Simulation summary

Task: estimate the r2SCAN-D4//ωB97X-D3(BJ) result for gaseous InI2 (name: indium diiodide) (remark: not checked against measurements).
Answer: vertical ionization potential 8.11 eV, AIE 7.49 eV and electron affinity E(optimized neutral) − E(optimized anion) 3.17 eV

Q: What does PBE0-D3(BJ)//ωB97X-D3(BJ) give for gaseous Mo(iPrCp)2H (name: hydridobis(isopropylcyclopentadienyl)molybdenum) (remark: not checked against measurements)?
A: The vertical ionization potential is 5.85 eV, the vertical electron affinity is 0.48 eV, the electron affinity E(optimized neutral) − E(optimized anion) is 0.67 eV and the vertical detachment energy (VDE) of the anion is 0.74 eV.